An O atom (bonded to C and Ti) of intact adsorbed Ti(OMe)4 on clean RuAl(110) surface (areal coverage of 1.00 per square nanometer) was studied in PBEsol ΔSCF on r²SCAN+rVV10 geometries (remark: its lab check passed, but had no case like this), where its O 1s BE (vs. EF, one-point calibration to experiment) equals 531.06 eV. Within r²SCAN+rVV10, a free-standing (111) film of 10 cation layers cut from polar orthorhombic (Pca21) ZrO2 (polar axis c, bare) (remark: not checked against measurements; the k-mesh can miss a band edge) is found to have an ionization potential of the positively poled surface of 3.87 eV, an IE of the P⁻ face of 7.17 eV, an EA (positive polar face) of 2.84 eV, a P− surface electron affinity of 6.14 eV and a calculated band gap (counting any surface states) of 1.0 eV. Within rev-vdW-DF2//r²SCAN+rVV10, Zr(NMe2)4 adsorbed on hydroxylated monoclinic HfO2(-111), with 2.3 terminal OH, 2.3 bridging OH and 2.3 H2O per nm² (coverage 0.76 per nm², intact) (remark: not checked against measurements; at best metastable, as a reacted form is lower in r2SCAN+rVV10) is found to have an adsorption energy, defined as E(adsorbate/surface) − E(surface) − E(free adsorbate) of -1.16 eV. Within PBE0-D3(BJ), gaseous Ir(CH2CHCH2)(CO)3 is found to have a d_min(Ir-C), centre to ligand of 1.900 Å, a longest Ir–C distance, centre to ligand of 2.201 Å, a q_IAO(Ir) of the central atom of 0.83 e and a q_Bader of the central Ir of 0.59 e. A Zn atom (bonded to 4 O at 1.86 to 2.07 Å) in a-In–Ga–Zn–O with cation ratio In:Ga:Zn = 5:1:3 (quenched sample no. 3, free of defects) was studied in HSE06 on r²SCAN geometries (remark: such values missed their lab check; a learned potential made the glass), where its electric quadrupole interaction constant C_Q(⁶⁷Zn) equals -26.7 MHz. Within ωB97M-V with measured sublimation enthalpies, the reaction Co(iPr-dad)2(g) → Co(s) + 10/3 CH3CHCH2(g) + 4 HCN(g) + 2 CH4(g) (iPr-dad: 1,4-diisopropyl-1,4-diazabutadiene) (remark: this method missed its lab check) is found to have an enthalpy change of the reaction at 298 K of 4.78 eV. A Zn atom (bonded to 4 O; 3.55 Å from the defect) at an O vacancy holding two H (charge +2; as one H on metal and a hydroxyl; the missing O was bonded to 3 In and 1 Zn; nearest metals Zn at 1.9 Å, In at 2.2 Å, In at 2.2 Å, In at 2.7 Å and Zn at 3.3 Å) in amorphous In-Zn oxide (In:Zn = 1:1) was studied in DFT (r2SCAN) (remark: such values missed their lab check; a learned potential made the glass; the structure isn't a minimum in HSE06), where its electric quadrupole interaction constant C_Q(⁶⁷Zn) equals 28.0 MHz and its η (EFG) equals 0.27. Within DD-PBE0 on HSE06 geometries, the O–vacancy complex (Oᵢ–Va_Si) in 4H-carborundum (4H polytype, charge -1, spin 1/2, on the hexagonal site of Si, about Cs symmetry, nucleus: Si with 4 C at 1.82 to 1.89 Å, 1.82 Å from the atom with the most spin, mean of 2 alike) (remark: the isotropic part lacks core polarization) is found to have an isotropic ²⁹Si hyperfine parameter A_iso of 28.7 MHz and an anisotropic ²⁹Si hyperfine constant b (A∥ = a + 2b) of 0.64 MHz. The reaction HF(g) → F(surface) + 1/2 H2(g) on Ru(0001) slab with a (2×2) O_hcp adlayer at ¼ ML and 11.9 added F adatoms per nm² (lateral cell area of 1.01 nm²) was studied in RPBE//r²SCAN+rVV10 (remark: r2SCAN+rVV10 missed its lab check; a rebuilt layer, which a real surface needn't reach), where its average ΔE of reaction over the coverage range from zero to the present coverage equals 0.42 eV. Within optB88-vdW//r²SCAN+rVV10, bis(ethylcyclopentadienyl)ruthenium adsorbed on a full inhibitor layer of trimethoxy(propyl)silane (bound by Si(nPr)(OMe)3 + H* → SiC5H13O2* + CH4O; 2.8 per nm²), less one molecule per cell, on non-crystalline SiO₂ with 4.1 surface OH groups per square nanometer (lateral cell area: 1.45 nm²) (remark: not checked against measurements; one patch of a glass that a learned potential made; the slab has a lower form) is found to have a molecular E_ads, negative for exothermic adsorption of -1.11 eV. Within r²SCAN with HSE06 band edges, interstitial Co (Coᵢ) in tetragonal rutile tin(IV) oxide (remark: a lower state may be missing; less sure for a partly filled d or f shell; an unsure finite-size correction; the host's gap may be too narrow) is found to have a triple donor level (+3/+2) above Ev of 1.66 eV and a triple donor level (+3/+2) below Ec of 1.20 eV. Interstitial Ag (Agᵢ) in α-gallium mononitride (M_tot = 1 μ_B at q = +2, M_tot = 0 μ_B at q = +1) was studied in hybrid DFT (HSE06), where its double donor level (+2/+1) above Ev equals 0.25 eV and its double donor level (+2/+1) below Ec equals 2.97 eV. Within r²SCAN+rVV10, bis(ethylbenzene)molybdenum adsorbed on a full inhibitor layer of butanal (bound by butanal → C4H7O* + ½ H2; 5.9 per nm²) on bare (110) face of molybdenum (lateral cell area: 1.54 nm²) (remark: not checked against measurements) is found to have a molecular E_ads, negative for exothermic adsorption of -0.67 eV. Within RPBE//rev-vdW-DF2, the reaction Ir(Me-amd)(CO)* → Ir(CO)* + Me-amd* on Ir(111) (Me-amd: N,N'-dimethylacetamidinate) (remark: this method puts whole depositions too far uphill) is found to have a reaction energy with each species adsorbed separately of -0.14 eV. Within HSE06 on r²SCAN+rVV10 geometries, polar orthorhombic (Pca21) HfO2 with Ca on 3.12% of the cation sites and compensating vacancies on 1.56% of the O sites ((001) film at +1% biaxial strain, one quasi-random Hf31CaO63 cell, lowest unconstrained path found for polarization reversal in 32 formula units) (remark: not checked against measurements; the path passes a structure below both polar states) is found to have an activation barrier for ferroelectric switching of 19.5 meV per formula unit. Within ωB97M(2)//PBE0-D3(BJ), the gas-phase reaction Cu(dmap)2 → Cu(dmap) + dmap (dmap: 1-dimethylamino-2-propoxo) (remark: not checked against measurements) is found to have a BDE_298 of 349.1 kJ/mol. Within DFT (r2SCAN), an O atom (bonded to 1 In, 2 Ga and 1 Zn at 1.90 to 2.18 Å) in amorphous phase of InGaZnO₄ (3 K/ps quench) (quenched sample no. 1, free of defects) (remark: such values missed their lab check; a learned potential made the glass) is found to have a ¹⁷O QCC (C_Q) of -2.49 MHz and a η (EFG) of 0.71. The C–As complex (Cᵢ–As_Si) in c-elemental silicon (charge-state-specific ground-state geometry) was studied in DD-r²SCAN, where its donor level (+1/0) above Ev equals 0.64 eV, its pressure coefficient of the (+1/0) charge transition level with respect to the valence band edge equals -7 meV/GPa and its pressure coefficient of the (+1/0) transition level relative to the conduction band, as depth below the CBM equals -10 meV/GPa. Within LAK, Pt₂Li (Fd-3m) (r2SCAN-optimized geometry) is found to have a ρ₀λ figure of merit in the constant-mean-free-path approximation of 12.6 ×10⁻¹⁶ Ω m². the gas-phase dissociation AlHPh⁺ → AlPh⁺ + H was studied in ωB97M-V//ωB97X-D3(BJ) (remark: not checked against measurements), where its dissociation energy at 0 K equals 3.08 eV. Within RPBE, a 5-atom Ir cluster on Cu(100) (lowest form found, unreacted with the surface) (remark: the same calculation in r2SCAN+rVV10 missed its lab check; a larger cell may hold a lower, longer shape; rests on an intact structure that is metastable against reacting with the surface) is found to have a reaction energy for dissociation into adsorbed fragments of 3 and 2 atoms of 1.30 eV. The initial uptake of tricarbonyl(cycloheptatriene)molybdenum after the inhibitor butylphosphonic acid (100 Pa; a layer with a one-molecule gap in each cell wherever it stays) on adsorbate-free TiN(100) paired with non-crystalline Al₂O₃ bearing 7.2 OH per square nanometre (precursor pressure of 10 Pa) was studied in transition-state theory on r²SCAN+rVV10 (no better than guessing on published processes) (remark: this method missed its lab check on sticking probabilities; first steps on ideal surfaces, not a film's selectivity; one patch of a glass that a learned potential made; the slab has a lower form; this approach missed its lab check on selectivity; uptake on TiN(100) is rough), where its decades of uptake selectivity, TiN(100) over Al₂O₃, at 150 °C equals -16.4. Within r²SCAN+rVV10, wurtzite ZnO co-doped with Li (25% of cation sites) and B (25% of cation sites) (relaxed lattice parameters and positions (zero stress), one Zn₂₄Li₁₂B₁₂O₄₈ SQS, no configurational averaging) is found to have a unit-cell volume per cation site of 20.01 Å^3, a c/a of 1.605 and an average internal parameter u of 0.3881. IrSi growth on Si-terminated IrSi(011) (unit cell with b < a < c) by thermal ALD with IrCl(CO)₃ dosed first and SiH₃N(CH₃)₂ second (doses: 10 Pa for 2 s then 100 Pa for 10 s, with 5 s purges) was studied in a mean-field microkinetic model on RPBE//rev-vdW-DF2 (worse than guessing on published processes) (remark: this model missed its lab check; growth from the precursor alone may be false; the model has no sink for the precursor's carbon, so any that stays limits growth; some by-products' volatility is assumed; self-limited growth; the amount may depend on the film's assumed reach), where its net growth per cycle (GPC) of Ir at 300 °C equals 20 atoms/nm², its net growth per cycle (GPC) of Si at 300 °C equals 23 atoms/nm², its net growth per cycle (GPC) of Ir at 400 °C equals 26 atoms/nm² and its net growth per cycle (GPC) of Si at 400 °C equals 32 atoms/nm². Within transition-state theory on RPBE with r²SCAN+rVV10's prefactor, a single Cu adatom on the W_0.75Pd_0.25 top layer of W(110) (remark: not checked against measurements; the added element's arrangement is assumed; the prefactor is assumed, and may be tenfold off) is found to have an exchange frequency per pathway with a surface atom at 25 °C of 12000 s⁻¹, an exchange frequency per pathway with a surface atom at 100 °C of 540000 s⁻¹, an exchange frequency per pathway with a surface atom at 250 °C of 4e+07 s⁻¹ and an exchange frequency per pathway with a surface atom at 400 °C of 4.4e+08 s⁻¹. An In atom (bonded to 5 O; to 6 O without the defect; 2.52 Å from the defect) at an O vacancy (charge +2; the missing O was bonded to 2 In and 1 Ga; nearest metals Ga at 2.5 Å, In at 2.5 Å, In at 2.6 Å, Ga at 2.7 Å and In at 3.4 Å) in amorphous In-Ga oxide (In:Ga = 1:1) was studied in DFT (r2SCAN) (remark: not checked against measurements; a learned potential made the glass; without the cell's charged background, about 0.2 eV higher per unit of positive charge; with the core hole its sign may differ), where its initial-state contribution to the In 1s binding energy shift from the average over In atoms in the defect-free film equals 0.42 eV and its defect-induced initial-state shift in the In 1s binding energy of the same atom equals 0.23 eV. An O atom (bonded to 2 In and 1 Zn at 1.91 to 2.11 Å) in a-In–Ga–Zn–O with cation ratio In:Ga:Zn = 3:1:1 (quenched sample no. 1, free of defects) was studied in r²SCAN with semicore states (remark: such values missed their lab check; a learned potential made the glass), where its ¹⁷O QCC (C_Q) equals 4.99 MHz. A Ti atom (bonded to 5 N at 1.99 to 2.14 Å and 1 F at 2.16 Å; bonded to the added F; in the electrode's outer plane) at interstitial F (2.0 Å into the monoclinic HfO2(010) from the electrode's outer plane) in a stack of m-phase HfO₂(010) film between TiN(001) contacts was studied in LAK ΔSCF on r²SCAN geometries (remark: atoms' shifts narrowly missed their lab check; one small model of the interface; the stack has a lower, rebuilt form; includes a wider rearrangement of the stack; atoms move off their sites), where its Ti 2p3/2 BE (vs. EF, calibrated to one measured line) equals 455.00 eV and its ΔEB(Ti 2p) relative to the electrode-interior average without the defect equals 0.03 eV. gaseous Ta(OH) (name: hydroxotantalum) was studied in ωB97M-V//ωB97X-D3(BJ) (remark: not checked against measurements; a ground state's spin is unsure), where its adiabatic ionization energy equals 6.95 eV. The reaction H* → H(g) (desorption of a radical) at a surface Ga atom at the trench's edge on β2 phase of the otherwise clean GaAs(001)-(2×4) surface (next to an unterminated As atom, 2.55 nm² supercell) was studied in r²SCAN+rVV10, where its length of the Ga-H bond before it breaks equals 1.55 Å. the gas-phase reaction SiI3OC(CH3)(CHC(CH3)(O)) → SiI2OC(CH3)(CHC(CH3)(O)) + I was studied in a collision-limit estimate on CCSD(T)//PBE0-D3(BJ) with Lindemann falloff (remark: not checked against measurements), where its log10 of an upper bound on the rate constant in s⁻¹ at 300 °C, in 100 Pa of N₂ equals 4.8. The H–Si complex (Hᵢ–Si_Al) in α-aluminum(III) oxide (charge +1, spin 1/2, about C1 symmetry, nucleus: H with 2 Al at 1.91 to 1.96 Å and 6 O at 2.01 to 2.06 Å, part of the defect and with the most spin) was studied in PBEsol on HSE06 geometries (remark: this charge is never the stable one), where its isotropic ¹H HFCC a_iso equals 1274 MHz, its T(¹H) (A∥ = A_iso + 2T) equals 8.08 MHz and its Voronoi atomic spin population ρ equals 0.612 electrons.